Calculated properties

Within HSE06 ΔSCF on r²SCAN+rVV10 geometries, a surface O atom (bonded to 2 Hf, and to Ta of the adsorbate; 0.2 Å below the adsorbate-free surface's top heavy atom) beside the adsorbed product of the step O-H* + Ta(NMe2)5 → O-Ta(NMe2)4* + HNMe2 on hydroxylated monoclinic HfO₂(001) surface (7.6 bridging OH/nm²) (adsorbed at an areal density of 0.95/nm²) (remark: its lab check passed, but had no case like this; the product may have lower forms) is found to have an O 1s BE (vs. E_vac of the adsorbate-free surface, one-point calibration to experiment) of 535.07 eV and an O 1s BE shift from the substrate signal of -0.24 eV.

A surface O atom (bonded to Si, and to V of the adsorbate; 0.3 Å below the adsorbate-free surface's top heavy atom) beside the adsorbed product of the step O-H* + VO(OiPr)3 → O-V(OH)(OiPr)3* on (101) surface of α-cristobalite SiO₂ with a single-silanol density of 4.9 nm⁻² (adsorbed at an areal density of 0.61/nm²) was studied in PBEsol ΔSCF on r²SCAN+rVV10 geometries (remark: its lab check passed, but had no case like this; the product may have lower forms), where its O 1s BE (vs. E_vac of the adsorbate-free surface, one-point calibration to experiment) equals 536.68 eV and its O 1s BE shift from the substrate signal equals -1.27 eV.

A surface O atom (bonded to 3 Al; 1.3 Å below the adsorbate-free surface's top heavy atom) beside intact adsorbed pyridine on bare amorphous Al2O3 (coverage 0.90 per nm²) was studied in PBEsol ΔSCF on r²SCAN+rVV10 geometries (remark: one small patch, and a learned potential made the glass; a bond of the surface opens), where its O 1s BE (vs. E_vac of the adsorbate-free surface, one-point calibration to experiment) equals 537.06 eV and its O 1s BE shift from the substrate signal equals 0.17 eV.

Within HSE06 ΔSCF on r²SCAN+rVV10 geometries, an O atom (in C3H9NOZr; bonded to H and Zr, and to Zr of the surface) of the adsorbed product of the step (O)2Zr(NEtMe)2* + H2O → (O)2Zr(NEtMe)(OH)* + HNEtMe (earlier: Zr(NEtMe)4 binds at O-H and loses NEtMe as HNEtMe, then the grafted group loses NEtMe as HNEtMe to another O-H) on hydroxylated monoclinic ZrO2(-111), with 4.5 bridging OH per nm² (coverage 0.75 per nm²) (remark: its lab check passed, but had no case like this; the product may have lower forms) is found to have an O 1s BE (vs. E_vac of the adsorbate-free surface, one-point calibration to experiment) of 535.94 eV and an O 1s BE shift from the substrate signal of 1.31 eV.